Compound & Symmetry & Case & Functional & Remark & Harmonic average of the effective mass of holes over crystal directions [m_0] \\
\hline
F8 Tl1 V1 & Amm2, No. 38 & uniaxial ε_[001] = +2%, ε⊥ = 0 & rSCAN & doubtful & 0.933 \\
Bi2 Mg1 O6 & P-31m, No. 162 & - & PBEsol & doubtful & 3.525 \\